| Compound | Symmetry | System | Functional | Remark | Result | expt. |
|---|---|---|---|---|---|---|
| zinc-blende BAs | - | Cr at the B position (CrB) | DD-RSH-CAM | less sure for a partly filled d or f shell; this method missed its lab check | transition level above valence band (+1/0) 0.37 eV; transition level below conduction band (+1/0) 1.43 eV; transition level above valence band (0/-1) 1.22 eV; transition level below conduction band (0/-1) 0.57 eV | - |
| tetragonal ZrSiO4 | No. 141 | La at the Zr position (LaZr), energetically preferred configuration in each charge state | DFT-HSE06 | not checked against measurements | transition level above valence band (+1/0) 0.14 eV; pressure coefficient of the transition level's height above the valence band (+1/0) -3 meV/GPa; pressure coefficient of the transition level's depth below the conduction band (+1/0) 31 meV/GPa | - |
| free-standing 1T-SnS2 monolayer with Zn at the Sn site | - | - | DFT-HSE06 | such values missed their lab check | transition level above valence band (0/-2) 1.94 eV; transition level below conduction band (0/-2) 0.58 eV; transition level relative to the vacuum level (0/-2) -5.50 eV | - |
| monoclinic HfO2 | No. 14 | Zr at the Hf position (ZrHf), energetically preferred configuration in each charge state | DD-r2SCAN | not checked against measurements | transition level above valence band (0/-1) 6.12 eV; pressure coefficient of the transition level's height above the valence band (0/-1) 27 meV/GPa; pressure coefficient of the transition level's depth below the conduction band (0/-1) -19 meV/GPa | - |
| α-Al2O3 | No. 167 | Rh at the Al position (RhAl), net magnetization 1 μB (q = +1), 0 μB (q = 0) | DD-r2SCAN | - | transition level above valence band (+1/0) 2.43 eV; transition level below conduction band (+1/0) 7.71 eV | - |
| tungsten ad-atom on a free-standing WSi2N4 sheet one layer thick | - | - | DFT-HSE06 | such values missed their lab check | transition level above valence band (+1/0) 0.99 eV; transition level below conduction band (+1/0) 1.65 eV; transition level relative to the vacuum level (+1/0) -4.50 eV; transition level above valence band (0/-1) 2.07 eV; transition level below conduction band (0/-1) 0.56 eV; transition level relative to the vacuum level (0/-1) -3.41 eV | - |
| Ge-I | - | substitutional Fe atom (FeGe), net magnetization 5 μB (q = -1), 4 μB (q = -2) | DFT-HSE06 | - | transition level above valence band (-1/-2) 0.49 eV; transition level below conduction band (-1/-2) 0.30 eV | Ge (Fd-3m): defect level above the valence band = 0.52 eV (for Fe, acceptor, second of two levels), defect level below the conduction band = 0.342 eV (single crystal, for Fe, double acceptor (-/2-), substitutional, not corrected for 0.050 eV capture barrier, DLTS) |
| wurtzite CdSe | P63mc | interstitial W | DFT-HSE06 | a lower state may be missing; spin-orbit coupling matters here, and is left out; less sure for a partly filled d or f shell; this method missed its lab check | transition level above valence band (+3/+2) 1.35 eV; transition level below conduction band (+3/+2) 0.24 eV | - |
| 1T-HfS2 | P-3m1 | Ru on Hf's site | DFT-HSE06 | less sure for a partly filled d or f shell | transition level above valence band (0/-1) 0.59 eV; transition level below conduction band (0/-1) 1.24 eV; transition level above valence band (-1/-2) 1.29 eV; transition level below conduction band (-1/-2) 0.54 eV | - |
| beta-Si3N4 | P63/m | Rh on Si's site, net spin 2 μB at charge -1 and 3 μB at charge -2 | DD-r2SCAN | - | transition level above valence band (-1/-2) 3.61 eV; transition level below conduction band (-1/-2) 3.34 eV | - |
| substitutional O on the Sn site in freestanding SnO monolayer | - | - | dielectric-dependent range-separated hybrid r2SCAN | the same atoms are lower as another defect; such values missed their lab check | transition level above valence band (-1/-2) 2.75 eV; transition level below conduction band (-1/-2) 2.87 eV; transition level relative to the vacuum level (-1/-2) -4.31 eV | - |
| Si-for-Se substitution in a freestanding 2H-phase WSe2 monolayer | - | - | DFT-HSE06 | such values missed their lab check | transition level above valence band (0/-1) 1.04 eV; transition level below conduction band (0/-1) 1.03 eV; transition level relative to the vacuum level (0/-1) -4.43 eV; transition level above valence band (-1/-2) 2.43 eV; transition level below conduction band (-1/-2) -0.35 eV; transition level relative to the vacuum level (-1/-2) -3.05 eV | - |
| a-InGaZnO4:O_i | - | at a site where it rests at charge 0 as a peroxide ion, with O bonded to In at 2.22 Å, and O bonded to Ga at 1.92 Å, Ga at 2.08 Å, In at 2.39 Å | DFT-r2SCAN | a learned potential made the glass; not checked against measurements, and a related check on crystals missed; one site in one model; includes a lasting rearrangement of the glass | transition level above valence band (0/-2) 0.48 eV | - |
| interstitial C atom located within the sheet of suspended monolayer InSe | - | - | r2SCAN+rVV10 | such values missed their lab check | transition level above valence band (+2/+1) -0.73 eV; transition level below conduction band (+2/+1) 2.80 eV; transition level relative to the vacuum level (+2/+1) -7.00 eV; transition level above valence band (-1/-2) 2.34 eV; transition level below conduction band (-1/-2) -0.27 eV; transition level relative to the vacuum level (-1/-2) -3.93 eV | - |
| zinc-blende GaAs | - | interstitial Ir (Ir_i), net magnetization 1 μB (q = 0), 0 μB (q = -1) | DD-r2SCAN | - | transition level above valence band (0/-1) 1.06 eV; transition level below conduction band (0/-1) 0.29 eV | - |
| Ta on B's site in free-standing monolayer h-BN | - | - | DFT-HSE06 | such values missed their lab check | transition level above valence band (+2/+1) -1.35 eV; transition level relative to the vacuum level (+2/+1) -7.92 eV; transition level above valence band (+1/0) 2.39 eV; transition level relative to the vacuum level (+1/0) -4.17 eV; transition level above valence band (0/-1) 5.08 eV; transition level relative to the vacuum level (0/-1) -1.49 eV | - |
| wurtzite AlN | - | B at the Al position (BAl), energetically preferred configuration in each charge state | DFT-r2SCAN | not checked against measurements | transition level above valence band (+1/0) 0.07 eV; pressure coefficient of the transition level's height above the valence band (+1/0) -34 meV/GPa; pressure coefficient of the transition level's depth below the conduction band (+1/0) 76 meV/GPa | - |
| substrate-free 1L 2H-MoSe2 containing an intralayer Cr interstitial | - | - | DFT-HSE06 | the same atoms are lower as another defect; such values missed their lab check | transition level above valence band (+2/+1) -0.19 eV; transition level below conduction band (+2/+1) 2.17 eV; transition level relative to the vacuum level (+2/+1) -5.91 eV; transition level above valence band (+1/0) 0.74 eV; transition level below conduction band (+1/0) 1.24 eV; transition level relative to the vacuum level (+1/0) -4.98 eV | - |
| sinoite (Si2ON2) | - | W at the Si position (WSi) | DFT-HSE06 | spin-orbit coupling matters here, and is left out; less sure for a partly filled d or f shell; a charge may not be stable; the host's gap may be too narrow | transition level above valence band (0/-1) 4.93 eV; transition level below conduction band (0/-1) 1.66 eV; transition level above valence band (-1/-2) 4.95 eV; transition level below conduction band (-1/-2) 1.65 eV | - |
| single-atom W adsorbate on the S face of unsupported Janus 2H WSSe monolayer | - | - | r2SCAN+rVV10 | the same atoms are lower as another defect; such values missed their lab check | transition level above valence band (+1/0) 0.43 eV; transition level below conduction band (+1/0) 1.42 eV; transition level relative to the vacuum level (+1/0) -5.23 eV; transition level above valence band (0/-1) 1.63 eV; transition level below conduction band (0/-1) 0.22 eV; transition level relative to the vacuum level (0/-1) -4.03 eV | - |
| bixbyite In2O3 | No. 206 | O–O defect pair (O_i–O_i), energetically preferred configuration in each charge state | DD-r2SCAN | not checked against measurements | transition level above valence band (0/-2) 2.84 eV; pressure coefficient of the transition level's height above the valence band (0/-2) 5 meV/GPa; pressure coefficient of the transition level's depth below the conduction band (0/-2) 31 meV/GPa | - |
| interstitial N inside the layer in free-standing monolayer MoSi2N4 | - | - | r2SCAN+rVV10+SOC | the same atoms are lower as another defect; such values missed their lab check | transition level above valence band (+1/0) 0.03 eV; transition level below conduction band (+1/0) 1.87 eV; transition level relative to the vacuum level (+1/0) -5.44 eV; transition level above valence band (0/-1) 0.87 eV; transition level below conduction band (0/-1) 1.03 eV; transition level relative to the vacuum level (0/-1) -4.60 eV | - |
| single interstitial Ru atom in a-SiBCN:H with 8% H | - | mean of per-cell minimum-energy sites | HSE06 on r2SCAN geometries | not checked against measurements; the glass is a bond-switching model; the guest binds to a flaw of the glass in some cells | transition level above valence band (0/-1) 2.61 eV | - |
| substrate-free 1L 2H-MoS2 with one C adatom | - | - | dielectric-dependent range-separated hybrid r2SCAN | the same atoms are lower as another defect; such values missed their lab check | transition level above valence band (+2/+1) 0.16 eV; transition level below conduction band (+2/+1) 2.59 eV; transition level relative to the vacuum level (+2/+1) -6.50 eV; transition level above valence band (+1/0) 1.07 eV; transition level below conduction band (+1/0) 1.69 eV; transition level relative to the vacuum level (+1/0) -5.59 eV | - |
| monoclinic As2Se3 | - | Si at the Se position (SiSe), 4e Wyckoff site, 2 As neighbours, mean distance 2.43 Å | DD-RSH-CAM | a charge may not be stable | transition level above valence band (0/-1) 1.30 eV; transition level below conduction band (0/-1) 0.89 eV; transition level above valence band (-1/-2) 1.31 eV; transition level below conduction band (-1/-2) 0.88 eV | - |
| cubic Cu2O | No. 224 | N at the O position (NO), energetically preferred configuration in each charge state | DFT-HSE06 | not checked against measurements | transition level above valence band (0/-1) 0.63 eV; pressure coefficient of the transition level's height above the valence band (0/-1) -6 meV/GPa; pressure coefficient of the transition level's depth below the conduction band (0/-1) 30 meV/GPa | - |
| alpha-quartz SiO2 | No. 154 | P–vacancy defect pair (PSi–VO), M_tot = 0 μ_B at q = +3, M_tot = 1 μ_B at q = +2, metastable state at q = +2 | DFT-r2SCAN | it has rearranged away from the named sites; the pair isn't bound at some charges; an unsure charge correction; this method missed its lab check | transition level above valence band (+3/+2) 2.25 eV; transition level below conduction band (+3/+2) 4.36 eV | - |
| zinc-blende InSb | No. 216 | interstitial Si (Si_i) | HSE06 + a hydrogenic model with r2SCAN's band mass | an unsure finite-size correction; a lower state may be missing; spin-orbit coupling matters here, and is left out; this method missed its lab check | transition level above valence band (+2/+1) 0.36 eV; transition level below conduction band (+2/+1) 0.00 eV; transition level above valence band (+1/0) 0.36 eV; transition level below conduction band (+1/0) 0.00 eV | - |
| free-standing 1T-ZrSe2 monolayer with Mn at the Zr site | - | - | r2SCAN+rVV10 | such values missed their lab check | transition level above valence band (0/-1) 0.51 eV; transition level below conduction band (0/-1) 0.33 eV; transition level relative to the vacuum level (0/-1) -5.48 eV; transition level above valence band (-1/-2) 0.96 eV; transition level below conduction band (-1/-2) -0.12 eV; transition level relative to the vacuum level (-1/-2) -5.03 eV | - |
| Ge-for-Mo substitution in a freestanding 2H-phase MoTe2 monolayer | - | - | dielectric-dependent range-separated hybrid r2SCAN | such values missed their lab check | transition level above valence band (+1/0) 0.35 eV; transition level below conduction band (+1/0) 1.56 eV; transition level relative to the vacuum level (+1/0) -5.05 eV; transition level above valence band (0/-1) 1.05 eV; transition level below conduction band (0/-1) 0.86 eV; transition level relative to the vacuum level (0/-1) -4.35 eV | - |
| free-standing ML GaS containing one (OH)_S center | - | - | DFT-HSE06 | such values missed their lab check | transition level above valence band (+1/0) 1.99 eV; transition level below conduction band (+1/0) 1.25 eV; transition level relative to the vacuum level (+1/0) -4.78 eV; transition level above valence band (0/-1) 2.21 eV; transition level below conduction band (0/-1) 1.03 eV; transition level relative to the vacuum level (0/-1) -4.57 eV | - |
| 4H-SiC | P63mc | Cl on C's site, in its lowest form at each charge | DFT-HSE06 | the spin is unsure; not checked against measurements | transition level above valence band (+2/+1) 2.15 eV; pressure coefficient of the transition level's height above the valence band (+2/+1) 4 meV/GPa; pressure coefficient of the transition level's depth below the conduction band (+2/+1) -2 meV/GPa | - |